compound, symmetry, functional, remark, result
tetragonal ordered HfTa0.5Nb2.5, I4/mmm, DFT-r2SCAN, -, optical absorption per unit volume of a small spherical particle in water between 400 and 700 nm 17 μm²/μm³; optical absorption per unit volume of a small spherical particle in water between 700 and 1350 nm 3.4 μm²/μm³
K2Cu2AuI6, C2/m, r2SCAN+rVV10, -, mean atomic volume 35.5 Å³ per atom
tetragonal HoCo2Si2, I4/mmm, DFT-r2SCAN, "metallic, and in good metals electrons carry most of the heat", electron thermal conductivity k_e at 300 K (WF law) 58 W/mK; B/G ratio 1.47; v_l 6.26 km/s; S-wave velocity V_S 3.74 km/s; average elastic wave velocity v_m 4.14 km/s; θ_Debye 508 K; minimum lattice thermal conductivity κ_min 1.3 W/mK
monoclinic Rb2NpPu2S6, C2/m, DFT-HSE06, -, calculated smallest valence-to-conduction band separation at the same k-point 1.96 eV
orthorhombic Ag2BiAlSe4, Pmn2_1, r2SCAN+rVV10, -, calculated bandgap energy 1.06 eV
monoclinic Pb2CeCl8, C2/m, r2SCAN+rVV10, -, splitting of the top two valence bands 0.13 eV
orthorhombic Ra2In2O5, Ima2, DFT-r2SCAN, -, mean atomic volume 17.8 Å³ per atom
cubic CaHfF6, Fm-3m, DFT-r2SCAN, -, V_zz(Ca) 0.00 ×10²¹ V/m²; V_zz(Hf) 0.00 ×10²¹ V/m²; V_zz(F) 4.52 ×10²¹ V/m²; quadrupole asymmetry parameter for fluorine 0.00
orthorhombic Zr2Al5Si, Pbam, DFT-r2SCAN, -, optical absorption per unit volume of a small spherical particle in water between 400 and 700 nm 17 μm²/μm³; optical absorption per unit volume of a small spherical particle in water between 700 and 1350 nm 3.6 μm²/μm³
Sb3As, Pmm2, r2SCAN+rVV10, -, interband part of Im ε(ω) at a photon energy of 0.5 eV 104; interband part of Im ε(ω) at a photon energy of 0.75 eV 72; interband part of Im ε(ω) at a photon energy of 1 eV 65; interband part of Im ε(ω) at a photon energy of 1.25 eV 47; interband part of Im ε(ω) at a photon energy of 1.5 eV 43; interband part of Im ε(ω) at a photon energy of 2 eV 38
monoclinic Ag6AuIn2, C2/m, DFT-r2SCAN, -, unscreened Drude plasma energy 7.68 eV; smallest principal value of unscreened ħω_p 7.22 eV; Q_LSP (−ε′/ε″) at 633 nm 1.5; absorptance averaged over the solar spectrum in the opaque limit 17 %; daylight transmission at 10 nm thickness 32 %; hyperbolic bandwidth 0.00 eV
Ti8CrGe2, Immm, DFT-r2SCAN, -, average Bader charge of Ti 0.73 e; average Bader charge of Cr -1.84 e; average Bader charge of Ge -1.99 e
Li4Ca3Ge2N6, C2/m, DFT-r2SCAN, -, hole effective mass along b 0.72 m₀; hole eff. mass (2° from [10−1]) 1.0 m₀; hole eff. mass (4° from [101]) 2.9 m₀
tetragonal Ca5Ni2As, I4/mcm, DFT-r2SCAN, -, unscreened Drude plasma energy 2.25 eV; smallest principal value of unscreened ħω_p 1.21 eV; ħω of the lowest plasmon 10.96 eV; absorptance averaged over the solar spectrum in the opaque limit 54 %; daylight transmission at 10 nm thickness 40 %; hyperbolic bandwidth 0.00 eV
monoclinic MgRuO4, P2/c, DFT-r2SCAN, -, average Bader charge of Mg 1.77 e; average Bader charge of Ru 2.27 e; average Bader charge of O -1.01 e
tetragonal Mg6ZnIn2, P4_2/mnm, DFT-r2SCAN, -, average imaginary part of the interband relative permittivity (800–2500 nm) 62